crystal & space group & system & method & remark & result \\
\hline
O vacancy with extra NH, near the a-HfO2/a-SiO2 interface & - & 0.3 angstroms inside the HfO2 (amorphous) from interface 1 & HSE & one site in one model; a metastable level; this method missed its lab check & (+2/+1) charge transition level above the VBM of amorphous HfO2 1.24 eV \\
beta-Ga2O3 & - & (Zn_Ga–Zr_Ga) defect complex, charge +1, spin 1/2, on the Ga site with 4 O at a mean 1.84 Å and the Ga site with 6 O at a mean 2.00 Å, about C1 symmetry, nucleus: Ga with 4 O at 1.83 to 1.87 Å, 3.19 Å from the atom with the most spin & PBEsol on HSE06 geometries & the isotropic part lacks core polarization & isotropic hf interaction constant a of ⁶⁹Ga -30.4 MHz; dipolar hyperfine coupling T(⁶⁹Ga) (A∥ = A_iso + 2T) 0.85 MHz \\
hydroxylated MgO(111) with 3.3 of its 13.1 bridging OH groups per nm² replaced by Br & - & reaction OH(surface) + 1/2 Br2(g) → Br(surface) + 1/2 O2(g) + 1/2 H2(g), surface unit cell of 0.92 nm² & RPBE//r2SCAN+rVV10 & not checked against measurements & cumulative average reaction energy up to this coverage, starting from zero 1.93 eV \\
CH3 on Ru(0001) with 1.3 cod nm⁻² preadsorbed & - & 1.59 nm² cell, cod: 1,5-cyclooctadiene & rev-vdW-DF2 & this method missed its lab check on clean surfaces & adsorbate binding energy (negative = attractive) -2.23 eV \\
diamond cubic Si & Fd-3m & Ga on Si's site next to interstitial Mn, charge 0, spin 2, about Cs symmetry, nucleus: Si with 3 Si at 2.35 to 2.39 Å, 1 Ga at 2.47 Å and 1 Mn at 2.70 Å, 2.7 Å from the atom with the most spin, mean of 2 alike & DD-PBE0 on HSE06 geometries & - & ∫(ρ↑ − ρ↓) dV over the atom's Voronoi cell 0.046 electrons \\
hexagonal Ti & P6_3/mmc, No. 194 & unsupported (0001) film with a thickness of 0.7 nm, made, 3 atomic layers thick, [1-100] transport direction, T = 300 K & RPBE on rescaled r2SCAN geometries & not checked against measurements; functionals differ widely on its moments & ballistic conductance per unit width at E − E_F = -0.2 eV 6.26 G₀/nm; ballistic conductance per unit width at E − E_F = -0.1 eV 7.56 G₀/nm; ballistic conductance per unit width at E − E_F = +0.1 eV 10.4 G₀/nm; ballistic conductance per unit width at E − E_F = +0.2 eV 10.9 G₀/nm \\
fluorinated monoclinic HfO2(001), with 7.6 bridging F per nm² & - & Cl atom (bonded to B, and to Hf of the surface) of intact adsorbed BCl3, coverage 0.95 per nm² & r2SCAN+rVV10 & one of several forms of this termination; the surface is metastable, as it has a lower form; partly dissociated, with a bond stretched by over 18% & length of the Cl–B bond 2.12 angstrom; Cl–Hf bond length to the surface 2.55 angstrom; perpendicular height above the outermost heavy atom of the adsorbate-free substrate 1.5 angstrom \\
TaN & P-6m2 & dissolved Mg, rich limits set by the pure elements or spontaneous vacancies, ignoring other compounds & RPBE on r2SCAN geometries & not checked against measurements & Q_int (equilibrium, Ta-rich, from the most stable site) 10.33 eV; Q_int (equilibrium, N-rich, from the most stable site) 12.22 eV \\
amorphous Si2N2O with 1.7 NH2, 3.4 OH and 3.4 NH per nm² & - & O atom (in HO2; bonded to H and O; accepting an H bond from O, donating an H bond to N) of the adsorbed product of the step NH2* + H2O2 → OOH* + NH3, coverage 0.85 per nm² & r2SCAN ΔSCF on r2SCAN+rVV10 geometries & its lab check passed, but had no case like this; one small patch, and a learned potential made the glass; the surface is metastable, as it has a lower form; the product may have lower forms; less sure, as electrons probably drifted into a level that the hole pulls down & O 1s binding energy (referenced to the vacuum level of the adsorbate-free surface, calibrated to one measured line) 538.66 eV; O 1s binding energy shift relative to the substrate peak 2.30 eV; final-state component of the O 1s CLS (referenced to the substrate line) 0.47 eV \\
amorphous phase of In-Ga-Zn-O with 1:4:1 cation stoichiometry & - & Ga atom (neighbours O at 1.82, 1.85, 1.88 and 1.88 Å; nearest metal Zn at 2.81 Å), quenched, defect-free, sample ID 6 & LAK ΔSCF on r2SCAN geometries & not checked against measurements; a learned potential made the glass & Ga 2p XPS binding energy shift vs. the mean over Ga atoms in the defect-free film -0.15 eV \\
O vacancy near the a-Al2O3/monolayer-MoS2 interface & - & 1.5 Å deep in the a-Al2O3 layer measured from interface 1, bonded to 3 Al & HISS & one site in one model; one charge is only metastable; a charge may be bound only by the small cell; the same calculation in HSE06 missed its lab check & (+1/0) charge transition level above the VBM of monolayer MoS2 2.48 eV \\
amorphous SiCN:H dielectric whose H atomic fraction is 21% (represented by Si46N32C26H28) & - & reaction Si-H + HCl → Si-Cl + H2 of one molecule with one Si-H bond, at one 1.5 Å bond picked as typical, with the attacked Si bonded to H at 1.50, C at 1.82, C at 1.84 and C at 1.88 Å, and the leaving H to 1 Si, before the molecule comes & r2SCAN+rVV10 & the glass is a bond-switching model & Bader effective charge of the Si being attacked 2.76 e; Bader charge on the leaving H atom -0.68 e \\
zinc blende Zn0.67Mg0.33O with Ga on 8.33% of the cation sites and compensating vacancies on 4.17% of the cation sites & - & stress-free, one quasi-random Zn26Mg16Ga4O48 cell & GGA-PBEsol & not checked against measurements & a 4.552 angstrom \\
hydroxylated α-Al2O3(0001), with 15.3 bridging OH per nm² & - & O atom (in C3NiO3; bonded to C; one of 3 alike) of the adsorbed product of the step Ni(CO)4 → Ni(CO)3* + CO, coverage 0.73 per nm² & r2SCAN+rVV10 & the product may have lower forms & length of the O–C bond 1.15 angstrom; perpendicular height above the outermost heavy atom of the adsorbate-free substrate 3.0 angstrom \\
HfO2/GaAs(110) with Ga_As near the interface & - & 7.3 Å from interface 1 toward the GaAs bulk, top (110) GaAs/HfO2 boundary, bonds to 4 Ga & HISS & one site in one model; shallow levels aren't counted & lowest-energy charge state with the Fermi level at the GaAs valence band edge 1 e; q(E_F = E_CBM), GaAs -2 e \\
adsorbate-free β-Si3N4(0001) & - & surface Si atom (bonded to 3 N, and to Cl of the adsorbate; 0.3 Å below the adsorbate-free surface's top heavy atom; one of 3 alike) beside reacted Si2Cl6 (split into Cl4Si2 (on N and Si) and 2 × Cl (on Si)), coverage 0.67 × 10¹⁴ cm⁻² & r2SCAN on r2SCAN+rVV10 geometries & the surface is metastable, as it has a lower form; other products may be lower & net Bader charge of the silicon atom in the ground state 3.00 e; net Bader charge of the core-ionized silicon atom, core-hole charge included 2.81 e; range of initial-state Si 2p3/2 core-level shifts among like atoms (max − min) 0.30 eV \\
niobium cluster (n = 5) on a monolayer WSe2 support & - & most favorable adsorption geometry found, cluster unreacted with the surface & rev-vdW-DF2 & the same calculation in r2SCAN+rVV10 missed its lab check; the intact adatom is only metastable & average adatom–adatom binding energy per atom of the cluster, isolated-adatom reference (positive = attractive) 2.78 eV; energy to remove one atom from the cluster as an isolated adatom 4.09 eV \\
free-standing Hf0.5Zr0.5O2 slab (parent phase: monoclinic P21/c, orientation: (111), cation layers: 6) & - & Hf and Zr in alternate planes, bare, doped with 1 Si for Hf per 49 Å² cell, dopants in the second cation layer & r2SCAN+rVV10 & not checked against measurements & ΔE_sol (reactant α-cristobalite, product m-HfO2) 1.550 eV per Si; vacuum-level offset of the doped film minus that of the undoped film (dopant-side face relative to the opposite face) -0.01 eV \\
Zn2SnO4 & P4122 & interstitial Mo & HSE & a lower state may be missing; the guest may have taken a host atom's site; this method missed its lab check on levels & 0–0 transition energy for hole capture starting from charge state +3 1.80 eV; reorganization energy for hole capture by the q = +3 defect 1.03 eV; mean phonon energy E_ph for capture of a hole by the +3 charge state 67 meV; lower limit on the Huang–Rhys factor for hole capture by a center of charge +3 15.4; classical hole capture barrier (q = +3) 0.14 eV; E_em (radiative h⁺ capture, initial charge +3) 0.77 eV \\
gaseous MnOBr2 & - & name: dibromooxomanganese & G0W0@ωB97X-D3(BJ)//ωB97X-D3(BJ) & not checked against measurements & binding energy of occupied level 1, counted from the highest, with levels of like energy grouped 10.8 eV; binding energy of occupied level 2, counted from the highest, with levels of like energy grouped 10.9 eV; binding energy of occupied level 3, counted from the highest, with levels of like energy grouped 10.9 eV; binding energy of occupied level 4, counted from the highest, with levels of like energy grouped 11.0 eV; binding energy of occupied level 5, counted from the highest, with levels of like energy grouped 11.4 eV; binding energy of occupied level 6, counted from the highest, with levels of like energy grouped 11.4 eV \\
AlN & - & Ag_Al, M_tot = 2 μ_B at q = 0, M_tot = 1 μ_B at q = -1 & r²SCAN & this method missed its lab check & (0/−) level relative to the valence band maximum 1.34 eV; (0/−) level's depth below the conduction band minimum 3.57 eV \\
amorphous In-Ga-Zn oxide (In:Ga:Zn = 5:1:3) & - & O atom (bonded to 4 In; 2.83 Å from the defect) at interstitial H (charge -1; as a hydroxyl; nearest metals In at 2.5 Å, In at 2.5 Å, Zn at 2.5 Å, In at 2.6 Å and In at 2.7 Å) & r²SCAN & such values missed their lab check; a learned potential made the glass; it may ionize in a larger cell; metals trap two of the electrons, and in HSE06 such forms are almost never as stable as charge +1; includes a lasting rearrangement of the glass; the sign means little, as η is near 1 & ¹⁷O quadrupole coupling constant (C_Q) -1.13 MHz; quadrupole asymmetry parameter η 0.94 \\
rutile SnO2 & - & Bi_Sn, charge 0, spin 1/2, about D2h symmetry, nucleus: O with 2 Sn at 2.05 Å and 1 Bi at 2.18 Å, 2.18 Å from the atom with the most spin, mean of 4 alike & r2SCAN on HSE06 geometries & in a test radical the isotropic part was over 25% off the all-electron value & isotropic ¹⁷O HFCC -74.2 MHz; uniaxial hyperfine constant b of the oxygen-17 nucleus (A∥ = a + 2b) -17.5 MHz \\
O₂Si≡Si• centre near the SiO2/Si(111) interface & - & 1.4 Å into the amorphous SiO2 from interface 1, total charge 0, reaction: Si-H + HF → Si-F + H2 & r2SCAN + transition-state theory with a kT/h prefactor & one path at one site in one model; not checked against measurements & log10 k_f (k_f in s⁻¹, ZPE-corrected) at 125 °C 2.1; log10 k_f (k_f in s⁻¹, ZPE-corrected) at 400 °C 6.7 \\
argutite (GeO2) & - & Fe_Ge, q = 0, S = 1, near-D2h (mmm) point group & PBEsol on HSE06 geometries & - & net unpaired spin on all iron atoms combined 1.63 electrons; net unpaired spin on all germanium atoms combined 0.00 electrons; net unpaired spin on all oxygen atoms combined 0.37 electrons \\
amorphous In-Ga-O with In:Ga = 3:1 & - & H atom (neighbours In at 1.87 Å (which has 5 O), In at 1.92 Å (5 O); nearest O at 2.31 and 2.58 Å) at an O vacancy with one H 3.2 Å away (charge 0; as H on metal; the missing O was bonded to 4 In; the metals nearest to the vacant site are In at 1.9 Å, In at 2.0 Å, In at 2.4 Å, In at 3.8 Å and In at 3.8 Å) & LAK on r2SCAN geometries & not checked against measurements; a learned potential made the glass; it may ionize in a larger cell; this form is never the stable one in HSE06 & ¹H isotropic hyperfine coupling constant 20.7 MHz; A_min(¹H) (hyperfine principal value of smallest magnitude) 19.5 MHz; intermediate-magnitude principal value of the ¹H hyperfine tensor 19.9 MHz; strongest principal hyperfine coupling to the hydrogen-1 nucleus 22.8 MHz \\
zinc-blende InP & F-43m & B on In's site next to interstitial H, charge -1, C3v symmetry, local vibrational mode: the 2nd highest of 7 found about its light atoms, a bend or wag of H across its bond to B, 2-fold degenerate & r²SCAN & the defect has a further local mode, which wasn't calculated & ν_harm 998 1/cm; harmonic vibrational frequency (64-site supercell, single k-point) 992 1/cm; wavenumber ν̃ in the harmonic approximation for ²H on the defect's H site 716 1/cm \\
CH3 adsorbed on Ir(211) precovered with 1.6 (Cp) per nm² & - & 1.82 nm² cell & RPBE//rev-vdW-DF2 & the same calculation in rev-vdW-DF2 missed its lab check on clean surfaces & adsorbate binding energy (negative = attractive) -2.04 eV \\
amorphous Ga-Zn oxide (Ga:Zn = 1:2) & - & Zn atom (bonded to 4 O; 3.00 Å from the defect) at interstitial H (charge -1; as a hydroxyl; nearest metals Ga at 2.4 Å, Ga at 2.6 Å, Zn at 2.6 Å, Zn at 2.8 Å and Zn at 3.0 Å) & r²SCAN & such values missed their lab check; a learned potential made the glass; metals trap two of the electrons, and in HSE06 such forms are almost never as stable as charge +1 & C_Q(⁶⁷Zn) 24.8 MHz; quadrupole asymmetry parameter η 0.03 \\
tetragonal NbAl3 & I4/mmm, No. 139 & Zn_Al, lowest-energy inequivalent site & r²SCAN & - & net Bader charge of zinc -0.46 e; local magnetic moment on Zn 0 μB; relaxation volume 0.0 Å³; shortest zinc-niobium distance 2.73 angstrom; shortest zinc-aluminum distance 2.86 angstrom \\
Ni(111) with 4.8 Br/nm² on the terrace & - & etch step *NiBr + *Br → NiBr2(g) (the Ni is an adatom, and takes Br from the terrace), surface unit cell of 0.83 nm² & r2SCAN+rVV10 & not checked against measurements; another form of the site takes a further ligand with no barrier; the open-shell product is less sure & reaction energy including product desorption 2.77 eV \\
the gas-phase dissociation W(CO)4(NMe3)⁺ (rearranged) → W(CO)3(NMe3)⁺ + CO & - & - & ωB97M-V//ωB97X-D3(BJ) & not checked against measurements; far from the other functionals & fragmentation energy at 0 K 1.46 eV \\